## molybdenum trioxide (space group R3c), carriers: holes
PBEsol, with HSE06's band energies results
HSE06 valence-band density-of-states mass: 5.24 m0

## vanadyl phosphate (space group P4/n), carriers: holes
PBEsol, with HSE06's band energies results
HSE06 valence-band density-of-states mass: 18.22 m0